r2SCAN+rVV10 predicts that yttrium-doped Al0.67Sc0.33N, hexagonal BN-like polymorph with planarity enforced, 4.17% cation-site doping (zero stress, one Al30Sc16Y2N48 special quasirandom structure (SQS)) (remark: not checked against measurements) has a cell parameter a of 3.455 Å and a lattice constant c of 4.335 Å.
r2SCAN predicts that the 99 O atoms in a-In–Ga–Zn–O with cation ratio In:Ga:Zn = 2:1:1 (no defects, quench #2) (remark: not checked against measurements; a learned potential made the glass) has a mean initial-state O 1s core-level shift (CLS) of the 14 sites with 3 In and 1 Zn nearest neighbours, relative to the mean binding energy of all O sites of 0.08 eV, a mean initial-state O 1s core-level shift (CLS) of the 6 sites with 1 In and 2 Ga nearest neighbours, relative to the mean binding energy of all O sites of -0.04 eV, an average initial-state O 1s binding energy shift of the 3 atoms coordinated by 1 In, 2 Ga and 1 Zn relative to the overall O average of 0.40 eV and an average initial-state O 1s binding energy shift of the 13 atoms coordinated by 1 In, 1 Ga and 1 Zn relative to the overall O average of -0.08 eV.